DFT results

monoclinic C$_5$H$_8$Cl$_8$Ta$_2$O$_5$ in P2$_1$/c by r²SCAN+D3(BJ) -> density 2.973 g/cm³, mean distance to the nearest neighbour 1.565 Å, lattice constant a 8.804 Å, lattice constant b 15.31 Å, lattice constant c 13.58 Å, β of the conventional cell 104.4 °
CrWN2 in Pmm2, -1.6% biaxial strain in the (001) plane by MACE-MPA-0 (machine-learned potential) -> energy relative to the unstrained cell 10.95 meV/atom, mean in-plane stress, positive in tension -12.44 GPa
orthorhombic CaPdMn in Imma by PBEsol (remark: not the ground state) -> lowest optical phonon at the zone centre (negative if imaginary) 105.5 cm⁻¹
orthorhombic Cd$_3$MgS$_2$Te$_2$ in Pmm2, -1.6% biaxial strain in the (100) plane by HSE06 -> calculated band gap 1.63 eV
tetragonal GeTiO$_3$ in P4mm, at 8 GPa by PBEsol (remark: doubtful) -> mean electron effective mass 0.95 electron masses
Ti2W2Co2NiPt in Cmmm by LAK (remark: doubtful: it includes the strain energy of another functional's geometry) -> formation energy -0.01 eV per atom
orthorhombic Ge$_2$SnSiO$_8$ in Pmmm, +2% uniaxial strain along [001] by r2SCAN -> lattice constant a 2.900 Å, lattice constant b 6.264 Å, lattice constant c 6.488 Å, density 5.919 g/cm³, mean distance to the nearest neighbour 1.860 Å, shortest distance from O to its first shell of neighbours 1.758 Å
SrMgHg2In2 in P-3m1, on the lattice of SrMgAg2In2 by r2SCAN -> density of states within about 0.2 eV of the Fermi level 0.319 states/eV per atom
NbSeSH in R3m, -1.5% uniaxial strain along [11-20] by r2SCAN -> hole mass (harmonic mean over directions) 0.746 m_e
TaCo in Pnma by HSE06 -> density of states within about 0.2 eV of the Fermi level 0.270 states/eV per atom, shear modulus (Hill average) 113.0 GPa, Young's modulus (Hill average) 294.8 GPa, Poisson's ratio (Hill average) 0.304, longitudinal speed of sound in a polycrystal 5.308 km/s, transverse speed of sound in a polycrystal 2.818 km/s
cubic CdSe in F-43m, +1.5% uniaxial strain along [111] by GLLB-SC -> hole mass (harmonic mean over directions) 0.245 m_e [measured: unstrained CdSe (P63mc): hole mass 0.6 m_e]
tetragonal PdNiSn in P4/nmm by r2SCAN -> volume 15.9 Å³ per atom
tetragonal Y$_2$ZnSi in P4/mmm, on the lattice of La2ZnSi by r2SCAN -> mean Fermi velocity 3.891 10⁵ m/s
beta-Ge3N4 in P63/m, +2.4% shear strain between [1-100] and [11-20] by HSE06 -> calculated smallest direct gap 3.823 eV, energy relative to the unstrained cell 1.777 meV/atom, shear stress 1.947 GPa
monoclinic Sn$_3$Hg$_3$Se$_2$Te$_4$ in C2/m, C2/m order with 50% unlike pairs by PET-OMAD-S (machine-learned potential) -> bulk modulus 45 GPa
tetragonal Au$_2$CuP in P4/mmm by PET-MAD-S 1.6 (machine-learned potential) -> formation energy 0.23 eV per atom
VMn4Mo5 in P4/mmm by LDA (remark: doubtful: it includes the strain energy of another functional's geometry) -> formation energy 0.09 eV per atom
As3N5 in C2/c, on the lattice of P3N5 by HSE06 -> mean distance to the nearest neighbour 1.683 Å, mean distance from the As site to its 4 nearest neighbours 1.730 Å
rhombohedral Hf$_3$Co$_4$Al in R-3m, on the lattice of Hf3Ru4Al by v2-sregTM -> net magnetic moment 0.38 μB per atom
monoclinic NbWSe$_5$ in P2$_1$/m, +2.4% biaxial strain in the (100) plane by r²SCAN+rVV10 -> volume 22.5 Å³ per atom
monoclinic Sc$_3$VN$_4$ in P2/c by MACE-MPA-0 (machine-learned potential) (remark: without LO-TO splitting) -> highest zone-center phonon frequency 617 cm⁻¹
tetragonal CoNiIn$_6$ in P4/mmm by PBEsol+DMFT -> largest lasting moment of a d shell in the paramagnet 0.421 μB, largest instantaneous moment of a d shell 1.438 μB, mass enhancement of the quasiparticles 1.369
rhombohedral CoCr$_2$TiSe$_6$ in R3 by PBEsol -> net magnetic moment 0.50 μB per atom
tetragonal Ba$_6$MgAu in I4/mmm by PET-OMat-S (machine-learned potential) -> volume 50.3 Å³ per atom